La3Ga5O12 (Pm) by hybrid DFT (HSE06) -> theoretical least direct gap 4.50 eV, density 6.73 g/cm³, energy above competing phases 93 meV/atom
monoclinic Pd₂P₃S (P2₁, no. 4), (001) facet by r2SCAN+rVV10 -> surface energy 0.8 J/m2
monoclinic Sc₁₇CO₆N₁₀ (C2/m, no. 12) by DFT (r2SCAN) -> energy above competing phases 2 meV/atom, cohesive energy 6.70 eV/atom, states at Fermi level 0.19 per eV per atom
stannite Cu₂BeSnS₄ by DFT (r2SCAN) -> shear modulus 37 GPa, Young's modulus 97 GPa
MgScZr2N4 (I-4m2) by DFT (r2SCAN) -> least plasma energy over polarisations 4.08 eV, ratio of the second-greatest to the greatest of the three principal plasma energies 1, share of sunlight that a flat surface absorbs 53 %, transmittance of daylight through a film 10 nm thick 89 %, plasmonic quality −ε1/ε2 at 633 nm 0.00, reflectance at 633 nm 5 %
perovskite SrRhO₃ (Pnma, no. 62), (001) facet by DFT (r2SCAN) -> surface energy 1.2 J/m2
monoclinic ZrTe₂Br₅ (C2/m, no. 12) by r2SCAN+rVV10 -> shear modulus 7 GPa, Young's modulus 18 GPa
orthorhombic CaGa₂O₄ (Pmmn, no. 59), no spin by DFT (r2SCAN) -> theoretical least direct gap 4.13 eV
hexagonal Ti₂VMoC₄ (P6₃/mmc, no. 194) by DFT (r2SCAN) -> magnetic moment 0.0 μB/atom
ScTi3N3 (Cm), spin-orbit: if heavy by r2SCAN with the coupling to phonons -> Sommerfeld coefficient γ in r2SCAN, with any correction for spin-orbit coupling 9.29 mJ/(mol K²)
NiCu3Be4 (I4/mmm), (116) surface, no spin by DFT (r2SCAN) -> work function 4.8 eV
rhombohedral SrPt₄As₆ (R3̄, no. 148), temperature: 300 by DFT (r2SCAN) -> lattice thermal conductivity along c at 300 K by the Boltzmann equation in r2SCAN 14.30 W/(m K)
cubic Sc₃S₄ (Pm3̄m, no. 221) by DFT (r2SCAN) -> shear modulus 64 GPa, Young's modulus 157 GPa
defect chalcopyrite HgGa₂S₄ (I4̄, no. 82), (103) facet by r2SCAN+rVV10 -> surface energy 0.7 J/m2
rhombohedral YIr(BO₃)₂ (R3̄, no. 148) by DFT (r2SCAN) -> volume 11 Å³/atom
orthorhombic SnGe₃B₁₂ (Ima2, no. 46), (110) facet by DFT (r2SCAN) -> work function 4.4 eV
rhombohedral La₂Sc₂Sb₃Te (R3̄m, no. 166), (011̄8) facet by DFT (r2SCAN) -> surface energy 0.5 J/m2
rhombohedral NiMnAl₂O₆ (R3, no. 146), (0001) facet by r2SCAN+U -> surface energy 1.8 J/m2
Al2SnTe (I-42d), temperature: 300 by DFT (r2SCAN) -> lattice thermal conductivity in its best direction at 300 K by the Boltzmann equation in r2SCAN 18.72 W/(m K), mean lattice thermal conductivity with one isotope of each element at 300 K by the Boltzmann equation in r2SCAN 19.08 W/(m K), share of the heat-carrying phonons' scattering that is by four-phonon collisions at 300 K by the Boltzmann equation in r2SCAN 12.0 %, free path beyond which half of the heat is carried at 300 K by the Boltzmann equation in r2SCAN 232.7 nm, lattice thermal conductivity along a at 300 K by the Boltzmann equation in r2SCAN 18.72 W/(m K), lattice thermal conductivity along b at 300 K by the Boltzmann equation in r2SCAN 18.72 W/(m K)
ZrTc2Zn (Fm-3m) by r2SCAN+rVV10 -> density 9.44 g/cm³, energy above competing phases 382 meV/atom, cohesive energy 5.18 eV/atom, states at Fermi level 0.87 per eV per atom
C15 HfCo₂, (111) facet by DFT (r2SCAN) -> surface energy 2.7 J/m2
LiPd2Ga (I4/mmm), (100) surface by DFT (r2SCAN) -> work function 4.0 eV
orthorhombic Cs₂AgNiO₄ (Amm2, no. 38) by r2SCAN+U -> bulk modulus 32 GPa
orthorhombic MgTiSb₂O₈ (Cmm2, no. 35) by DFT (r2SCAN) -> volume 11 Å³/atom